Computed values

formula  space group  method  modulus of rigidity (G) [GPa]  Young's modulus E [GPa]
tetragonal SrCuSF  P4/nmm, no. 129  r²SCAN+rVV10  39  101